Computed values

| Formula | Symmetry | System | Functional | Result |
|---|---|---|---|---|
| rhombohedral vanadium chromium germanide (V3Cr3Ge2) | R32 | - | MACE-MPA-0 (machine-learned potential) | elastic stiffness c44 120.1 GPa; ν (Hill average) 0.266; longitudinal sound speed in the polycrystalline material 6.833 km s⁻¹; S-wave velocity of the polycrystalline material 3.859 km s⁻¹; θ_D from elastic constants 548.4 K |
| SrMgPd2Hg | I-4m2 | on the lattice of SrMgPd2Zn | PET-MAD-S 1.6 (machine-learned potential) | elastic stiffness c44 20.85 GPa; ν (Hill average) 0.398; longitudinal sound speed in the polycrystalline material 3.716 km s⁻¹; S-wave velocity of the polycrystalline material 1.527 km s⁻¹; θ_D from elastic constants 187.3 K |
| trigonal zirconium tin selenide (Zr2SnSe6) | P-31m | - | r²SCAN+D3(BJ) | elastic stiffness c44 8.57 GPa; ν (Hill average) 0.254 |
| hexagonal rubidium potassium sodium arsenide (RbKNaAs) | P6_3mc | at the lattice parameters of RbKNaSb | SevenNet-l3i5 (machine-learned potential) | elastic stiffness c44 7.27 GPa; ν (Hill average) 0.273; longitudinal sound speed in the polycrystalline material 2.692 km s⁻¹; S-wave velocity of the polycrystalline material 1.505 km s⁻¹; θ_D from elastic constants 145.7 K |